First-principles data

Within the tool for HSE06 with many-body dispersion, BCl$_3$ (P6$_3$/m) (scheme: MBD, parts: molecules) is found to have a HSE06 lattice energy without dispersion correction of -4.7 kJ/mol.